{"compound": "Sr₂Sn₃O₈", "space_group": "C2/m, no. 12", "method": "rigid-ion Morse (force field)", "shear modulus (Hill average) [GPa]": 40.69, "Young's modulus (Hill average) [GPa]": 107.0, "Poisson's ratio (Hill average)": 0.315, "longitudinal speed of sound in a polycrystal [km/s]": 5.214, "transverse speed of sound in a polycrystal [km/s]": 2.708, "elastic Debye temperature [K]": 364.4}
{"compound": "HfZrCu₃", "space_group": "Cmcm, no. 63", "method": "PET-MAD-S 1.6 (machine-learned potential)", "shear modulus (Hill average) [GPa]": 39.86, "Young's modulus (Hill average) [GPa]": 107.5, "Poisson's ratio (Hill average)": 0.349, "longitudinal speed of sound in a polycrystal [km/s]": 4.224, "transverse speed of sound in a polycrystal [km/s]": 2.034, "elastic Debye temperature [K]": 270.9}
{"compound": "Cd₂Zn₃S₄Se", "space_group": "I4̄m2, no. 119", "method": "Stillinger-Weber (force field)", "shear modulus (Hill average) [GPa]": 36.15, "Young's modulus (Hill average) [GPa]": 93.31, "elastic constant C11 [GPa]": 129.2, "elastic constant C12 [GPa]": 40.50, "elastic constant C13 [GPa]": 54.00, "elastic constant C33 [GPa]": 113.4}
{"compound": "Al₄Ga₃B₃P₈As₂", "space_group": "Cm, no. 8", "method": "MACE-MPA-0 (machine-learned potential)", "shear modulus (Hill average) [GPa]": 40.11, "Young's modulus (Hill average) [GPa]": 104.2, "highest zone-centre vibration of the computed cell [cm⁻¹]": 495.9, "energy of mixing from Al2Ga3P4As and Al2B3P4As in the R3m structure [meV/atom]": 60.80, "Poisson's ratio (Hill average)": 0.298, "Vickers hardness (empirical estimate) [GPa]": 6.056}
{"compound": "YSc₃C₂S₂", "space_group": "P3m1, no. 156", "method": "PET-OMAD-S (machine-learned potential)", "shear modulus (Hill average) [GPa]": 86.30, "Young's modulus (Hill average) [GPa]": 208.1, "elastic constant C11 [GPa]": 222.5, "elastic constant C12 [GPa]": 58.32, "elastic constant C13 [GPa]": 65.08, "elastic constant C33 [GPa]": 240.6}
{"compound": "AlGa3NPAs2", "space_group": "Cm", "method": "DFT-PBEsol", "shear modulus (Hill average) [GPa]": 51.84, "Young's modulus (Hill average) [GPa]": 131.0, "energy of mixing from Ga4NPAs2 and Al4NPAs2 in the I-42m structure [meV/atom]": 0.064, "Poisson's ratio (Hill average)": 0.263, "Vickers hardness (empirical estimate) [GPa]": 7.828, "longitudinal speed of sound in a polycrystal [km/s]": 5.791}
{"compound": "ZrSe₂Cl₂", "space_group": "C2/m, no. 12", "method": "PET-OMAD-S+D3(BJ) (machine-learned potential)", "shear modulus (Hill average) [GPa]": 21.85, "Young's modulus (Hill average) [GPa]": 53.77, "Poisson's ratio (Hill average)": 0.231}
{"compound": "BaSr2Mg2As4", "space_group": "C2/m", "method": "PET-OMat-S (machine-learned potential)", "shear modulus (Hill average) [GPa]": 24.45, "Young's modulus (Hill average) [GPa]": 61.32, "highest zone-centre vibration of the computed cell [cm⁻¹]": 271.8, "energy of mixing from Ba3Mg2As4 and Sr3Mg2As4 in the C2/m structure [meV/atom]": 21.92, "Poisson's ratio (Hill average)": 0.254, "longitudinal speed of sound in a polycrystal [km/s]": 4.144}
{"compound": "TaNi4P2", "space_group": "P42/mnm", "method": "MACE-MPA-0 (machine-learned potential)", "shear modulus (Hill average) [GPa]": 77.56, "Young's modulus (Hill average) [GPa]": 205.6, "elastic constant C11 [GPa]": 270.9, "elastic constant C12 [GPa]": 139.8, "elastic constant C13 [GPa]": 158.8, "elastic constant C33 [GPa]": 317.8}
{"compound": "K₂Mg₂AsBi", "space_group": "P4mm, no. 99", "method": "DFT (r2SCAN)", "shear modulus (Hill average) [GPa]": 17.06, "Young's modulus (Hill average) [GPa]": 41.84, "elastic constant C11 [GPa]": 61.69, "elastic constant C12 [GPa]": 7.47, "elastic constant C13 [GPa]": 13.90, "elastic constant C33 [GPa]": 38.70}
{"compound": "In₄Se₃S", "space_group": "P3m1, no. 156", "method": "SevenNet-l3i5+D3(BJ) (machine-learned potential)", "shear modulus (Hill average) [GPa]": 12.51, "Young's modulus (Hill average) [GPa]": 33.03, "elastic constant C11 [GPa]": 64.76, "elastic constant C12 [GPa]": 33.06, "elastic constant C13 [GPa]": 13.36, "elastic constant C33 [GPa]": 40.95}
{"compound": "Mg₃Y₃PdCuGa", "space_group": "P6̄, no. 174", "method": "MACE-MPA-0 (machine-learned potential)", "shear modulus (Hill average) [GPa]": 26.23, "Young's modulus (Hill average) [GPa]": 68.78, "elastic constant C11 [GPa]": 91.69, "elastic constant C12 [GPa]": 35.40, "elastic constant C13 [GPa]": 54.91, "elastic constant C33 [GPa]": 72.05}